First-principles data

Compound	Symmetry	Method	Result
Bi4 Sb3 Te1	Pm	r²SCAN+rVV10	5p-projected electron count per Sb site in the occupied bands 3.4; barycentre of the filled part of the Sb 5p band referenced to the Fermi energy -2.93 eV; 5s-projected electron count per Te site in the occupied bands 1.9; barycentre of the filled part of the Te 5s band referenced to the Fermi energy -11.67 eV; 5p-projected electron count per Te site in the occupied bands 4.2; barycentre of the filled part of the Te 5p band referenced to the Fermi energy -3.30 eV
Ni9Cu2Zn	P4/mmm	r2SCAN	3d-projected electron count per Ni site in the occupied bands 8.9; barycentre of the filled part of the Ni 3d band referenced to the Fermi energy -1.93 eV; 3d-projected electron count per Cu site in the occupied bands 9.7; barycentre of the filled part of the Cu 3d band referenced to the Fermi energy -3.14 eV; 3d-projected electron count per Zn site in the occupied bands 10; barycentre of the filled part of the Zn 3d band referenced to the Fermi energy -7.35 eV